DFT results

| Crystal | Space group | Theory | E_f [eV/atom] |
|---|---|---|---|
| Te3Se3 | R3 | r²SCAN | 0.0 |
| CoSn3F3 | Pm-3m | r²SCAN+rVV10 | -1.6 |
| Tm2SnS5 | Imm2 | HSE | -1.6 |
| Mg3InB5 | P-3m1 | r²SCAN | -0.1 |
| TiMo8 | I4/mmm | r²SCAN | -0.1 |
| NiCu5Be7 | R3m | r²SCAN | -0.1 |
| Li2MgHf6Zr3N12 | P-3m1 | r²SCAN | -1.8 |
| HgCdS2 | P-4m2 | r²SCAN+rVV10 | -0.5 |
| Ba2LaFeO6 | Fm-3m | r²SCAN+U | -2.6 |
| ScZr3MoTc7 | Pmm2 | r²SCAN | -0.3 |
| Ti2Nb2C3Cl2 | P-3m1 | vdW-DF3-opt2 | -1.2 |
| Cs4ZnPbBi2Te2 | Pccm | HSE | -0.7 |
| Ti5O8 | Cm | r²SCAN | -3.2 |
| LiInSeS | F-43m | r²SCAN+rVV10 | -1.0 |
| Mo2Zn3Ga | P63/mmc | r²SCAN | 0.0 |
| Tl2NiAs4Se8 | P-1 | r²SCAN+rVV10 | -0.2 |
| TiP2O7 | P21/c | r²SCAN+rVV10 | -2.7 |
| Al3B8 | P6/mmm | r²SCAN | 0.0 |
| ScZr3N | Pm-3m | r²SCAN | -0.8 |
| ZnSeS | P213 | r²SCAN | -0.5 |
| SrLaTiN3 | P4/nmm | r²SCAN | -1.6 |
| Cs2Rb3KTa2O8 | R3 | r²SCAN | -2.4 |
| TlSr6Ag3Te14 | P63/mcm | r²SCAN+rVV10 | -1.0 |
| TiPt6Sn | P4/mmm | GGA-PBEsol | -0.6 |
| ZnBeSi2N4 | I-4 | HSE | -1.0 |
| Zn3AsP | P42/nmc | HSE | -0.3 |
| TiTaO3N | P212121 | r²SCAN | -2.6 |
| NiAs-type PtBi | P63/mmc | r²SCAN | -0.3 |
| CaCoN | P42/mmc | r²SCAN | -0.7 |
| CsTlCu2Ge2Se6 | P4cc | HSE | -0.5 |
| LiZn3 | P-3m1 | r²SCAN | -0.1 |
| Cd2GaAsS2 | Cmc21 | r²SCAN+rVV10 | -0.7 |